DFT results

| Formula | Space group | Functional | Bulk modulus B_0 [GPa] |
|---|---|---|---|
| tetragonal Ag6 Al1 | I4/mmm | DFT (PBEsol) | 117 |
| hexagonal Al3 Co2 Pt1 Zr3 | P-62m | MACE-MPA-0 (machine-learned potential) | 143 |